* ScAlB10N12 [Imm2]: PET-OMAD-S+D3(BJ) (machine-learned potential) (remark: doubtful: the cell and its end members may not have kept one structure) energy of mixing from AlB5N6 and ScB5N6 in the P-62m structure 14.52 meV/atom